Computed values

zincite (ZnO), +2% biaxial strain in the (0001) plane; GGA-PBEsol; longitudinal speed of sound in a polycrystal 5.785 km/s; transverse speed of sound in a polycrystal 2.692 km/s; elastic Debye temperature 394.1 K; vs measured: unstrained ZnO (P63mc): longitudinal speed of sound 6350 m/s, or 6.35 km/s, Debye temperature 416 K; unstrained ZnO (zincite, P63mc): transverse speed of sound 2.95 km/s
calcium gold antimonide CaAuSb [F4̄3m]; PET-OMAD-S (machine-learned potential); longitudinal speed of sound in a polycrystal 3.625 km/s; transverse speed of sound in a polycrystal 2.001 km/s; elastic Debye temperature 226.7 K